formula & symmetry & case & functional & remark & highest zone-center phonon [cm⁻¹] \\
\hline
AuSb2 & Pnnm & on the lattice of PdSb2 & PET-OMAD-S (machine-learned potential) & without LO-TO splitting & 201 \\